{"compound": "rutile (titanium dioxide)", "system": "palladium substituting for titanium (Pd(Ti)), total magnetization (μB): 1 for q = +1, 0 for q = 0", "method": "HISS", "remark": "the same atoms are lower as another defect; depends on the cell's size", "ΔQ in the one-dimensional configuration coordinate diagram (+1/0) [amu^½ Å]": 2.82, "maximum atomic displacement between charge states +1 and 0 [angstrom]": 0.21}
{"compound": "oxygen vacancy with 2 incorporated hydrogen atoms near the interface of monoclinic HfO2(001) on amorphous SiO2", "system": "distance to interface 1 = 2.5 Å, in m-HfO2", "method": "HSE06", "remark": "one site in one model; not checked against measurements", "binding energy (positive if bound) relative to 2 separate atoms of interstitial H 4.7 Å into the monoclinic HfO2 (Fermi level at mid-gap of monoclinic HfO2) [eV]": 1.58, "binding energy (positive if bound) relative to 2 separate atoms of interstitial H 4.7 Å into the monoclinic HfO2 (Fermi level at the CBM of monoclinic HfO2) [eV]": 0.63}
{"compound": "reactant adduct in the vapor-phase ligand-exchange step GaH(C2H5)2 + BH3 → GaH2(C2H5) + BH2CH2CH3", "system": "S = 0", "method": "ωB97X-D3(BJ)", "d(Ga–C) for the bond broken by the reaction [angstrom]": 1.96, "MBO(Ga–C) for the bond broken during the reaction": 1.04, "d(B–H) for the bond broken by the reaction [angstrom]": 1.28, "MBO(B–H) for the bond broken during the reaction": 0.54, "Ga–H distance (bond formed in the reaction) [angstrom]": 1.80, "gallium-hydrogen bond order from Mayer analysis for the bond that the reaction forms": 0.40}
{"compound": "a-InGaZnO4 at a low density of 5.24 g/cm³", "system": "Zn atom (bonded to 4 O; 3.14 Å from the defect) at an O vacancy with one H 2.5 Å away (charge -1; as H on metal; the missing O was bonded to 2 In and 2 Zn; the metals nearest to the vacant site are In at 1.7 Å, Zn at 1.8 Å, In at 2.1 Å, Zn at 2.3 Å and Ga at 3.4 Å)", "method": "HSE06 on r2SCAN geometries", "remark": "such values missed their lab check; a learned potential made the glass; it may ionize in a larger cell; metals trap two of the electrons, and in HSE06 such forms are almost never as stable as charge +1", "⁶⁷Zn NMR quadrupolar coupling parameter C_Q [MHz]": -24.9}
{"compound": "ZrO2 (polar orthorhombic, No. 29) doped with Mg and Nb on 3.12% and 6.25% of the cation sites respectively", "system": "zero stress, single Zr29Nb2MgO64 SQS, homogeneous polarization switching via Pbcm, O ions crossing the cation planes", "method": "PBEsol", "remark": "not checked against measurements", "activation barrier for ferroelectric switching [meV per formula unit]": 128.9, "ΔE between final and initial polarization states, E_final − E_initial, with dopants kept on their original sites [meV per formula unit]": -1.5, "½ΔP on switching, c-axis component [μC/cm²]": 67.1}
{"compound": "quartz (silica)", "space_group": "P3_221, no. 154", "system": "fluorine–hafnium complex (F(i)–Hf(Si)), most favourable atomic arrangement for each defect charge", "method": "r2SCAN", "remark": "not checked against measurements", "min eig(Pij), elastic dipole tensor, q = -1, EF − E_VBM = 0 (positive for expansion) [eV]": 4.8, "elastic dipole tensor, middle principal component, q = -1, EF at VBM, positive if the defect expands the lattice [eV]": 8.5, "largest elastic dipole eigenvalue at charge -1, Fermi energy at the valence-band maximum (positive if the lattice expands) [eV]": 16.4}
{"compound": "monoclinic-phase HfO2 (-111), bare prior to replacing O with 2 F (0.8 per square nanometre)", "system": "recoil ejection of F from the surface, 7.889 eV primary knock-on atom F in the topmost position, 3 F–Hf bonds to the slab, directed along the normal toward vacuum, 1.31 nm² cell, 0 K, one simulation", "method": "r2SCAN molecular dynamics", "fluorine height increase Δh at 6.15 fs [angstrom]": 0.54, "fluorine height increase Δh at 12.93 fs [angstrom]": 1.07, "fluorine height increase Δh at 19.24 fs [angstrom]": 1.52, "fluorine height increase Δh at 27.68 fs [angstrom]": 2.05, "fluorine height increase Δh at 37.01 fs [angstrom]": 2.58, "fluorine height increase Δh at 45.41 fs [angstrom]": 3.02}
{"compound": "a single N adatom on bare MgO(100)", "method": "transition-state theory on PBEsol with r2SCAN+rVV10's prefactor", "remark": "the same calculation in r2SCAN+rVV10 missed its lab check on barriers; the saddle is unconfirmed; assumes that the spin changes freely along the path", "single-path hopping rate in the most favorable direction at 25 °C [s⁻¹]": 2.5e-07, "single-path hopping rate in the most favorable direction at 100 °C [s⁻¹]": 0.0042, "single-path hopping rate in the most favorable direction at 250 °C [s⁻¹]": 300, "single-path hopping rate in the most favorable direction at 400 °C [s⁻¹]": 150000}
{"compound": "acid dissociation [Ru(C2O4)2(H2O)2]⁻ ⇌ [Ru(C2O4)2(OH)(H2O)]²⁻ + H⁺ in aqueous solution", "system": "ligand, in any protonation state: oxalate", "method": "r2SCAN-D4/SMD//B3LYP-D4 with no outer waters and a literature proton hydration energy", "remark": "the same calculation in ωB97M-V/SMD missed its lab check; the method's mean absolute error on like measurements is 4.0 log units", "−log₁₀ Ka (T = 25 °C)": 4.0}
{"compound": "Y_1 on Al(111)", "method": "r2SCAN+rVV10", "remark": "this method missed its lab check on metal adatoms", "energy of adsorption from the free atom (negative for stable adsorption) [eV]": -3.720}
{"compound": "near-interface B–H complex (B on the Si site) in Si3N4/Si(001)", "system": "Si side of interface 1, d = 0.7 Å", "method": "HSE06", "remark": "one site in one model; one charge is only metastable; includes a wider rearrangement of the stack; this method missed its lab check", "defect level (+2/+1) above EV of silicon [eV]": -0.02, "defect level (+2/0) above EV of silicon [eV]": -0.19, "defect level (+1/0) above EV of silicon [eV]": -0.36, "defect level (0/-1) above EV of silicon [eV]": 1.58, "defect level (0/-2) above EV of silicon [eV]": 1.38, "defect level (-1/-2) above EV of silicon [eV]": 1.17}
{"compound": "the reactant complex of the gas-phase abstraction Rh(MeCp)(chd) + O → Rh(cyclo[CH2CHCHCHCHCH])(MeCp) + OH", "system": "triplet; chd: 1,3-cyclohexadiene", "method": "PBE0-D3(BJ)//ωB97X-D3(BJ)", "remark": "not checked against measurements", "enthalpy change from the free reactants at 298 K [kJ/mol]": -178.7}
{"compound": "a shorted capacitor of wurtzite ZnO (0001) between Ti-ended TiC(111) electrodes", "system": "8 cation planes thick, rock-salt TiC strained to fit the film, single domain", "method": "RPBE on r2SCAN+rVV10 geometries", "remark": "the same calculation in HSE06 missed its lab check; the electrode is strained by up to 5.7%; an interface reacted; sensitive to the k-mesh; a band edge is near the Fermi level in r2SCAN+rVV10, so carriers may spill into the film", "electron Schottky barrier height with polarization pointing away from the interface [eV]": -1.23, "n-type Schottky barrier with polarisation pointing towards the interface [eV]": 0.19, "hole barrier height for polarization directed away from the interface [eV]": 2.14, "EF − EV at the interface that the polarisation points towards [eV]": 0.71}
{"compound": "β-silicon nitride", "system": "mercury substituting for silicon (Hg(Si)), charge 0, spin 1, about Cs symmetry, nucleus: N with 3 Si at 1.72 to 1.73 Å, 4.79 Å from the atom with the most spin, mean of 2 alike", "method": "PBEsol on HSE06 geometries", "isotropic hyperfine parameter A_iso of ¹⁴N [MHz]": 1.34, "¹⁴N anisotropic hyperfine constant b (A∥ = a + 2b) [MHz]": 1.57, "CQ(¹⁴N) [MHz]": -1.83, "Voronoi spin population of the atom [electrons]": 0.060}
{"compound": "Co", "space_group": "Fm-3m", "system": "N-O pair (interstitial N and interstitial O), 108-site supercell, 3.65 Å apart, sharing 1 host neighbour, N beside 6 Co, O beside 6 Co", "method": "r2SCAN", "remark": "not checked against measurements; r2SCAN overstates cobalt's moment", "binding energy of the complex (positive if association is favoured) [eV]": -0.020}
{"compound": "amorphous Ga2O3", "system": "O atom (bonded to 3 Ga; 2.40 Å from the defect) at an O vacancy holding two H (charge 0; as two H on metals; the missing O was bonded to 3 Ga; nearest metals Ga at 1.6 Å, Ga at 2.0 Å, Ga at 2.1 Å, Ga at 3.0 Å and Ga at 3.6 Å)", "method": "r2SCAN", "remark": "such values missed their lab check; a learned potential made the glass", "nuclear quadrupole coupling constant C_Q of ¹⁷O [MHz]": 5.25, "asymmetry parameter of the nuclear quadrupole interaction": 0.25}
{"compound": "amorphous oxide of In and Ga in the atomic ratio 3:1", "system": "O atom (bonded to 2 In and 1 Ga; 3.31 Å from the defect) at an O vacancy with one H 3.2 Å away (charge -1; as H on metal; the missing O was bonded to 4 In; the metals nearest to the vacant site are In at 1.8 Å, In at 1.8 Å, In at 2.4 Å, In at 3.8 Å and In at 3.8 Å)", "method": "HSE06 on r2SCAN geometries", "remark": "such values missed their lab check; a learned potential made the glass; metals trap two of the electrons, and in HSE06 such forms are almost never as stable as charge +1", "nuclear quadrupole coupling constant C_Q of ¹⁷O [MHz]": 5.66}
{"compound": "luzonite Ga3AlAs4", "system": "tin substituting for arsenic (Sn(As)), chemically ordered alloy", "method": "r2SCAN with HSE06 band edges", "remark": "a charge may not be stable; this method missed its lab check", "(1+/0) charge transition level above the VBM [eV]": 0.11, "(1+/0) charge transition level below the CBM [eV]": 1.57}
{"compound": "gas-phase ligand exchange between SnH(CH3)3 and AlH3 to form SnH2(CH3)2 and AlH2(CH3)", "method": "ωB97M-V//ωB97X-D3(BJ)", "remark": "not checked against measurements", "enthalpy of activation at 298 K (singlet pathway, from separated reactants) [kJ/mol]": 25.6}
{"compound": "(001) face of silicon (2×1 structure, rest of the surface covered with H)", "system": "band of the antisymmetric deformation of SiH3 bonded to C (2 modes per cell) at the reacting site after the step Si2H6(g) → SiH3* + SiH3* (at the two atoms of one dimer (bare Si and bare C)), slab model with a cell area of 2.4 nm²", "method": "r2SCAN+rVV10", "remark": "the product may have lower forms", "lowest harmonic normal-mode frequency within the band [cm^-1]": 940, "harmonic wave number of the uppermost mode in the band [cm^-1]": 951, "harmonic frequency (E ⊥ surface) [cm^-1]": 951, "harmonic frequency for in-plane polarization [cm^-1]": 940}
{"compound": "amorphous In-Ga-Zn oxide (In:Ga:Zn = 3:2:1)", "system": "O atom (bonded to 2 Ga and 1 Zn at 1.86 to 1.99 Å), defect-free, quenched sample 8", "method": "HSE06 on r2SCAN geometries", "remark": "such values missed their lab check; a learned potential made the glass", "nuclear quadrupole coupling constant C_Q of ¹⁷O [MHz]": 5.84}
{"compound": "amorphous oxide of In and Ga in the atomic ratio 1:2", "system": "Ga atom (bonded to 4 O at 1.83 to 1.91 Å), melt-quench model no. 8, without defects", "method": "HSE06 on r2SCAN geometries", "remark": "such values missed their lab check; a learned potential made the glass", "⁷¹Ga quadrupole coupling C_Q (eQV_zz/h) [MHz]": 16.5}
{"compound": "gallium nitride", "system": "zinc–fluorine complex (Zn(Ga)–F(N)), charge 0, spin 1/2, about C1 symmetry, nucleus: Ga with 3 N at 1.95 to 1.96 Å, with the most spin", "method": "HSE06", "remark": "this charge is never the stable one; the isotropic part lacks core polarization", "⁶⁹Ga principal hyperfine coupling constant (smallest in magnitude) [MHz]": 2087, "intermediate-magnitude principal value of the ⁶⁹Ga hyperfine tensor [MHz]": 2088, "gallium-69 hyperfine parameter along the principal axis of strongest coupling [MHz]": 2350}
{"compound": "amorphous multicomponent oxide with In, Ga and Zn cations in a mole ratio of 1:1:2", "system": "O atom (bonded to 2 In and 1 Zn; 3.36 Å from the defect) at an O vacancy holding one H (charge -1; as H on metal; the missing O was bonded to 2 In and 2 Zn; nearest metals Zn at 1.9 Å, In at 2.1 Å, Zn at 2.7 Å, In at 3.0 Å and Ga at 3.2 Å)", "method": "LAK on r2SCAN geometries", "remark": "such values missed their lab check; a learned potential made the glass; metals trap two of the electrons, and in HSE06 such forms are almost never as stable as charge +1", "nuclear quadrupole coupling constant C_Q of ¹⁷O [MHz]": 4.11}
{"compound": "amorphous oxide of In and Ga in the atomic ratio 2:1", "system": "O atom (bonded to 3 In and 1 Ga; 3.16 Å from the defect) at an O vacancy (charge +2; the missing O was bonded to 2 In and 2 Ga; nearest metals In at 1.8 Å, Ga at 2.1 Å, In at 2.2 Å, Ga at 2.6 Å and Ga at 3.4 Å)", "method": "LAK on r2SCAN geometries", "remark": "such values missed their lab check; a learned potential made the glass; includes a lasting rearrangement of the glass; the sign means little, as η is near 1", "nuclear quadrupole coupling constant C_Q of ¹⁷O [MHz]": 2.52}
{"compound": "first transition state in the aqueous cleavage of the Si-O bond of Si(NH2)(OH)2-OSiH3 (a cluster model of silicon oxynitride) by HF with H3PO4", "system": "3 further explicit waters, etchant at 1 mol/L, its parts already together, associative path; at this point: Si-F forms", "method": "ωB97M-V/SMD//B3LYP-D4", "Si-O WBO (bond to leaving group)": 0.76, "IAO charge on the central Si atom [e]": 1.93, "IAO charge on the leaving O [e]": -1.01, "forming-bond Si–F Wiberg index": 0.09}
{"compound": "Hf/1T-HfS2 monolayer (single adatom)", "method": "r2SCAN+rVV10 in VASP", "remark": "this method missed its lab check on barriers; may depend on the cell and k-mesh; assumes that the spin changes freely along the path", "hopping barrier along the easiest diffusion direction [eV]": 0.839}
{"compound": "3C-silicon carbide", "system": "hydrogen–phosphorus complex (H(i)–P(Si)), 3C polytype, charge +1, spin 1/2, about C3v symmetry, nucleus: Si with 4 C at 1.87 to 1.92 Å, 3.15 Å from the atom with the most spin, mean of 6 alike", "method": "PBEsol on HSE06 geometries", "remark": "this charge is never the stable one", "Voronoi spin population of the atom [electrons]": 0.013}
{"compound": "Re-substituted InGaZnO4 (R3m, 11.1% of the In sublattice, 1.4×10²¹ cm⁻³)", "system": "non-SOC calculation, crystal with distinct Ga and Zn layers, ordered array of charge-neutral dopants, undoped lattice constants from r2SCAN", "method": "TASK on r2SCAN geometries", "remark": "not checked against measurements", "calculated mean energy of the majority-spin Re d level in the gap above the valence band edge [eV]": 0.77, "calculated minimum energy of the spin-majority Re d level in the band gap, measured from the valence band maximum [eV]": 0.60, "calculated top of the majority-spin Re d level in the gap above the valence band edge [eV]": 0.87, "fractional occupation of the majority-spin Re d level within the gap [%]": 100, "fraction on Re of the majority-spin Re d level in the gap [%]": 65}
{"compound": "hydroxylated α-Al2O3(0001) surface with 15.3 bridging OH groups per nm²", "system": "N atom (bonded to 3 C and Al) of intact adsorbed AlH3(NMe3), 0.73 nm⁻² coverage", "method": "PBEsol ΔSCF on r2SCAN+rVV10 geometries", "remark": "its lab check passed, but had no case like this", "binding energy Eb of the nitrogen 1s level with respect to the vacuum level of the surface without adsorbates (calibrated to one measured line) [eV]": 405.06}
{"compound": "HfZrO4", "space_group": "Pc", "system": "N on O's site, on the O site with 2 Hf + 2 Zr neighbours at a mean 2.19 Å, and after taking an electron on the O site with 2 Hf + 2 Zr neighbours at a mean 2.19 Å, net spin 0 μB at charge +5 and 1 μB at charge +4, in a metastable form at charge +4", "method": "r2SCAN", "remark": "it has rearranged away from the named sites; one charge is never the lowest (negative U); an unsure charge correction; the carrier changes its orbital on the way; one vibration describes it poorly; a lower structure may be missing; the host also self-traps holes; such barriers missed their lab check, and real ones can be far lower", "Eb,p (classical, CC diagram, q = +4 before capture) [eV]": 0.85}
{"compound": "Pd substituted for one Si atom 2.7 Å below the Si-terminated hexagonal MoSi2(10-11) surface", "method": "BEEF-vdW on rescaled rev-vdW-DF2 geometries", "remark": "the same calculation in rev-vdW-DF2 missed its lab check on pure metals", "ΔE_sub (Pd from Pd(s), Si to Si(s)) [eV]": 1.19, "energy of segregation from the corresponding site 4.5 Å deep to this site (negative if favorable) [eV]": -0.34}